Computed values

[r2SCAN+rVV10] tetragonal K₂Zr₂W₁₃Bi₂ [P4/nmm]: density = 11.38 g/cm³, energy above competing phases = 113 meV/atom, cohesive energy = 6.78 eV/atom, states at Fermi level = 0.40 per eV per atom
[r2SCAN] orthorhombic TbCrSi [Pnma], (013) facet: surface energy = 1.5 J/m²
[HSE06] GdAg24InAl6F48 [P-1]: calculated band gap = 3.1 eV
[r2SCAN] tetragonal BaZr₄Tc₂RuSn [P4/nmm]: surface energy of the lowest termination of the easiest face = 0.21 J/m², work function of the lowest termination of the easiest face = 2.14 eV
[r2SCAN] cubic HfMo₇ [Im3̄m], dilute solid solution of copper: heat of solution of Cu = 1.25 eV, heat of solution of Cu at saturation = 1.32 eV, change of volume by one atom of Cu = -2.6 Å³, excess of the heat at saturation over that from the element = 0.07 eV
[HSE06] tetragonal PbMg₄O₅ [I4/m]: energy of formation = -2.1 eV per atom
[r2SCAN] Hf3Ni3Sb4 [I-43d], (110) surface, no spin: ionization potential = 4.7 eV
[r2SCAN+rVV10] triclinic Bi₂B₃Br₃ [P1], (011) facet: surface energy = 0.1 J/m²
[r2SCAN] hexagonal ZrGa₂ [P6₃/mmc], (0001) facet: surface energy = 1.3 J/m²
[LDA] Ti6Pd16Al7 [Fm-3m]: bulk modulus = 183 GPa
[HSE06] orthorhombic Rb₂VSe₃ [Cmcm]: calculated band gap = 1.4 eV
[r2SCAN+rVV10] trigonal CsNaLiBi [P3̄m1]: energy of formation = -0.5 eV per atom